At the BEEF-vdW level, MoZn2 (R-3m) shows a density of states within about 0.2 eV of the Fermi energy of 0.566 states/eV per atom and a mean carrier speed at the Fermi energy of 4.784 10⁵ m/s.

According to vdW-DF-cx, SnSr$_2$Se$_3$ (P$\bar{3}$m1) has an average volume per atom of 29.6 Å3/atom.

According to HSE06 hybrid DFT, BiTaNa$_2$O$_6$ (R3) ((10$\bar{1}$0) plane strained biaxially by -1.6%) has a calculated E$_{gap}$ of 2.84 eV.

According to DFT (PBEsol), Au$_2$InAsSe$_4$ (P1) has an electron effective mass m* of 0.34 m_e.